Calculations on TaNb6Mo2 in C2/m with DFT-PBEsol yield a N(E) within ~0.2 eV of EF of 1.061 states/eV per atom.
Calculations on the UTi2O6 (0 1 0) surface in C2/m (7.5-Å-thick slab) with DFT-PBEsol (remark: doubtful) yield a N(E) within ~0.2 eV of EF of 0.588 states/eV per atom and a spin polarization near the Fermi level of 98.34 %.
With WC, we obtain for the NbNi (1 0 1) surface in P4/mmm (13.2-Å-thick slab) a N(E) within ~0.2 eV of EF of 1.097 states/eV per atom.
Calculations on a (110) thin film of MgLaNiAl (thickness: approx. 8 Å, indexing: ordered cell, substitution: Ga for outermost Al) with DFT-r2SCAN yield a N(E) within ~0.2 eV of EF of 0.667 states/eV per atom.
Calculations on the (100) surface of LaIrGeN in P4/nmm (12.1 Å film) with DFT-PBEsol yield a N(E) within ~0.2 eV of EF of 0.303 states/eV per atom.
With DFT-r2SCAN, we obtain for a (100) thin film of TiSiSb (thickness: approx. 9 Å, indexing: ordered cell, substitution: Hf for outermost Ti) a N(E) within ~0.2 eV of EF of 0.619 states/eV per atom.
With DFT (LDA), we obtain for TiSn2S2Se4 in C2/m a N(E) within ~0.2 eV of EF of 0.237 states/eV per atom.
Calculations on the PtNi2CuAl4 (1 1 0) surface in P4mm (8.2-Å-thick slab) with r²SCAN+rVV10 yield a N(E) within ~0.2 eV of EF of 0.436 states/eV per atom.
Calculations on the (100) surface of ZrTiSn in P4/nmm (9.9 Å film) with HSE12 yield a N(E) within ~0.2 eV of EF of 0.555 states/eV per atom.
With DFT-PBEsol, we obtain for the (110) surface of WPt5Zn4 in P4/mmm (3.9 Å film) a N(E) within ~0.2 eV of EF of 0.638 states/eV per atom.
With DFT-PBEsol, we obtain for the (110) surface of Ag3Cu7 in P4mm (3.9 Å film) (remark: doubtful) a N(E) within ~0.2 eV of EF of 0.288 states/eV per atom.
Calculations on the Sr2Ga2Al (0 1 0) surface in C2/m (6.9-Å-thick slab) with SOGGA yield a N(E) within ~0.2 eV of EF of 0.566 states/eV per atom.
Calculations on NdRh2B2C in I4/mmm with DFT-r2SCAN yield a N(E) within ~0.2 eV of EF of 1.079 states/eV per atom, a spin polarization near the Fermi level of 67.27 % and a largest local magnetic moment (spin contribution) of 2.847 μB.
With rMS-RPBEl, we obtain for a (100) thin film of CoSe2 (t ≈ 9 Å, outermost Se atoms replaced with S) a N(E) within ~0.2 eV of EF of 0.712 states/eV per atom.
With DFT-HSE06, we obtain for a (111) thin film of YbPb3 (t ≈ 8 Å, outermost Pb atoms replaced with In) (remark: doubtful) a N(E) within ~0.2 eV of EF of 0.492 states/eV per atom.
Calculations on the Zr4Ta2C5 (1 1 0) surface in C2/m (9.3-Å-thick slab) with DFT (LDA) yield a N(E) within ~0.2 eV of EF of 0.494 states/eV per atom.
With BEEF-vdW, we obtain for the LuIrSn (10-10) surface in P-62m (19.3-Å-thick slab) (remark: doubtful) a N(E) within ~0.2 eV of EF of 0.650 states/eV per atom.
With DFT-HSE06, we obtain for Au2GaSn2 in Cmc21 a N(E) within ~0.2 eV of EF of 0.214 states/eV per atom.
Calculations on the (100) surface of Sr2Pt2In in C2/c (9.9 Å film) with DFT-PBEsol yield a N(E) within ~0.2 eV of EF of 0.516 states/eV per atom.
With DFT-HSE06, we obtain for the (110) surface of PdNi2Sn4 in C2/m (7.8 Å film) a N(E) within ~0.2 eV of EF of 0.444 states/eV per atom.
With DFT-r2SCAN, we obtain for the GdMn2Si2 (1 0 0) surface in I4/mmm (7.7-Å-thick slab) a N(E) within ~0.2 eV of EF of 0.505 states/eV per atom, a spin polarization near the Fermi level of 8.71 % and a largest local magnetic moment (spin contribution) of 7.308 μB.
Calculations on the IrCoGe2 (1 1 0) surface in P4/mmm (6.2-Å-thick slab) with DFT-PBEsol yield a N(E) within ~0.2 eV of EF of 0.831 states/eV per atom, a spin polarization near the Fermi level of -28.63 % and a largest local magnetic moment (spin contribution) of 0.506 μB.
Calculations on the CaRuCoSi2 (1 0 0) surface in I-4m2 (10.0-Å-thick slab) with HSEsol yield a N(E) within ~0.2 eV of EF of 0.373 states/eV per atom.
Calculations on the NiAuSn6 (10-10) surface in R-3 (3.7-Å-thick slab) with TM (remark: doubtful) yield a N(E) within ~0.2 eV of EF of 0.400 states/eV per atom.